[r²SCAN with half a core hole] low-density amorphous InGaZnO4 (4.75 g/cm³), O atom (neighbours Ga at 1.87 Å (which has 4 O), Ga at 1.89 Å (4 O), In at 2.13 Å (5 O)), defect-free, quenched sample 6, rearranged to a lower form, 1 eV broadening, energy scale calibrated to ZnO's measured peak (remark: not checked against measurements; a learned potential made the glass): cross section at the 1st of 2 maxima in the O K-edge NEXAFS spectrum = 1.29 Mb, peak absorption cross section at the oxygen K edge (2nd peak out of 2) = 0.91 Mb